Rb4Cr2I7Br2 (space group Cmm2, orthorhombic) was studied in r²SCAN+U, where its density equals 3.70 g/cm³ and its energy above competing phases equals 51 meV/atom. Within r2SCAN, neptunium nickel silicide (NpNi4Si) (space group Cmmm, orthorhombic) (remark: the magnetic order is undecided) is found to have a largest atomic moment of 3.27 μB, a magnetisation of 0.49 T, a size of the spin polarisation at Fermi level of 23 % and a lead of parallel spins over the best other order of 0.8 meV per magnetic atom. Within r²SCAN+U, RbCrSnO4 (space group Pm) is found to have a density of 4.86 g/cm³ and an energy above competing phases of -1 meV/atom. Within r2SCAN, Ba2FeO4 (space group P21/c) is found to have a calculated least direct gap of 1.24 eV. Within r2SCAN, rhodium palladium telluride (Rh8Pd4Te5) (space group I4/m, tetragonal) is found to have an energy of formation of -0.2 eV/atom. CsNaMn2As2 (space group P4mm) was studied in r²SCAN+rVV10, where its calculated least direct gap equals 0.65 eV. cesium potassium cerium iodide (Cs2KCeI6) (space group Fm-3m, cubic) was studied in r²SCAN+U (remark: the magnetic order is undecided), where its largest atomic moment equals 1.02 μB, its magnetisation equals 0.02 T and its lead of parallel spins over the best other order equals 0.0 meV per magnetic atom. KTa(AsO4)2 (space group R-3, rhombohedral) was studied in r2SCAN, where its bulk modulus equals 17 GPa.